First-principles data

compound  case  functional  remark  shortest Ga–As bond [Å]  longest Ga–As bond length [Å]  Ga(surface)-C(adsorbate) bond distance [Å]
bare, unpassivated (110) GaAs  surface Ga atom (bonded to 3 As, and to C of the adsorbate; 0.3 Å below the adsorbate-free surface's top heavy atom) beside intact adsorbed Pt(MeCp)Me3, adsorbed at a surface density of 0.74 × 10¹⁴ per cm²  r²SCAN+rVV10  partly dissociated, with a bond stretched by over 18%  2.46  2.49  2.15